DFT results

A neutral Pd vacancy defect (VPd) (site 1 of 4) in triclinic Pd$_4$Zr$_2$HfAs$_4$ (P1) (relative to the pure elements, supercell of 33 atoms) was studied in PBEsol, where its defect formation energy equals 1.43 eV.

Within LDA, the (110) surface of Y4AgZn (P4/mmm) (7.5 Å film) is found to have a work function of 3.30 eV.

Within r²SCAN, monoclinic Au$_4$PbTi$_{11}$ (Cc) (dopant pair: middle) is found to have a density of states within about 0.4 eV of the Fermi level of 1.035 states/eV per atom.

Within HISS+SOC, a (10-10) film of Pt3GeBi5 (about 11 Å thick (on the ordered crystal's own axes)) is found to have a calculated band gap of 0.00 eV.

Within HSE06, the (0 0 1) surface plane of monoclinic GaNi$_2$P (P2$_1$/c) (7.8-Å-thick slab) is found to have a calculated band gap of 0.00 eV.

A neutral Si vacancy defect (VSi) (10-fold site) in orthorhombic TiZrGeSi$_3$ (C222$_1$) (36-atom simulation cell) was studied in HSE06, where its density of states within about 0.4 eV of the Fermi level equals 0.323 states/eV per atom.

A neutral Ga vacancy defect (VGa) (site 1 of 3) in rhombohedral ordered Ga$_{0.375}$Al$_{0.625}$P (R3m) (48-atom simulation cell) was studied in r²SCAN, where its mean outward shift of the defect site's first shell of neighbours equals -0.110 Å and its largest shift of a host atom equals 0.119 Å.

The (11$\bar{2}$0) surface plane of rhombohedral Ga$_2$Zn$_2$Ca$_2$Sr (R$\bar{3}$m) (11.2-Å-thick slab) was studied in PBEsol, where its density of states within about 0.2 eV of the Fermi level equals 0.567 states/eV per atom.

Within r2SCAN+D4+SOC, the (1 0 0) surface plane of orthorhombic Cu$_2$LiCsBr$_4$ (I222) (9.8-Å-thick slab) (remark: doubtful: it includes the strain energy of another functional's geometry) is found to have a surface energy of 0.27 J/m².

Within r²SCAN, monoclinic AlZn$_3$Ca$_2$ (Cm) is found to have a lattice constant a of 10.52 Å, a lattice constant b of 4.490 Å, a lattice constant c of 7.335 Å, a density of 3.971 g/cm³, a mean distance to the nearest neighbour of 2.769 Å and a β of the conventional cell of 132.9 °.

rhombohedral ZnAgPdCa (R3m) was studied in r2SCAN+SOC, where its density of states within about 0.2 eV of the Fermi level equals 0.359 states/eV per atom and its mean Fermi velocity equals 8.751 10⁵ m/s.

Within PET-OMat-S (machine-learned potential), Sb incorporated on the S sublattice (SbS) (next to 1 Cr, 2 Ga and 1 Mg) in orthorhombic GaCrMgS$_4$ (Imma) (1 in every 16 substituted) is found to have a substitution energy of 2.71 eV.

The (010) surface of MnSbSe2Br (Pnma) (7.9 Å film) was studied in HISS (remark: not the ground state), where its largest spin moment on one atom equals 4.620 μB.

Within r²SCAN, the (11$\bar{2}$0) surface plane of rhombohedral OsBaF$_6$ (R$\bar{3}$m) (7.5-Å-thick slab) is found to have an electron affinity of 4.90 eV.

Within PBEsol, Ni incorporated on the Pt sublattice (NiPt) in monoclinic PtBaP$_2$ (P2/m) (1 in every 8 substituted) is found to have a density of states within about 0.4 eV of the Fermi level of 0.151 states/eV per atom.

Within HISS+SOC, the (0 1 0) surface plane of monoclinic Al$_4$La$_3$Ge$_2$ (C2/m) (6.5-Å-thick slab) is found to have a work function of 4.00 eV.

The (110) surface of TiSnS2Se2 (Imm2) (15.3 Å film) was studied in r²SCAN, where its mean distance to the nearest neighbour equals 2.462 Å, its distance between the film's outermost nuclei equals 13.75 Å and its shortest distance between two atoms equals 2.272 Å.

Within PBEsol, the (1 1 0) surface plane of tetragonal Al$_5$CuNi$_3$Ir (P4mm) (6.2-Å-thick slab) is found to have a work function of 4.83 eV.

A neutral Se vacancy defect (VSe) (site 1 of 3) in monoclinic ordered GeSe$_{0.75}$Te$_{0.25}$ (Pm) (relative to the pure elements, supercell of 32 atoms) was studied in MACE-MPA-0 (machine-learned potential) (remark: doubtful: it includes the strain energy of another functional's geometry), where its defect formation energy equals 2.05 eV.

Within r²SCAN, Pt incorporated on the Pd sublattice (PtPd) in tetragonal Al$_4$Au$_3$PdY$_2$ (P$\bar{4}$m2) (1 in every 4 substituted) is found to have a density of states within about 0.4 eV of the Fermi level of 0.437 states/eV per atom.

Pt substituting for Au in Y3Au2Al3 (P-62m) (16.7% Pt) was studied in MN12-SX, where its density of states within about 0.4 eV of the Fermi level equals 0.512 states/eV per atom.

The (10$\bar{1}$1) surface plane of rhombohedral Mo$_2$W$_2$Nb$_3$ (R$\bar{3}$m) (7.7-Å-thick slab) was studied in HISS, where its calculated band gap equals 0.00 eV.

Within r²SCAN, Sn incorporated on the Si sublattice (SnSi) (site 2 of 2) in alpha-silicon nitride (P31c) (1 in every 12 substituted) is found to have a lattice constant a of 7.887 Å, a lattice constant c of 5.684 Å, a mean distance from the doped site to its 4 nearest neighbours of 1.976 Å and a change in volume per atom of 4.330 %.

The (0 1 0) surface plane of orthorhombic CrTi$_2$CN$_2$ (Immm) (8.3-Å-thick slab) was studied in HSE06, where its net moment equals 0.50 μB per atom.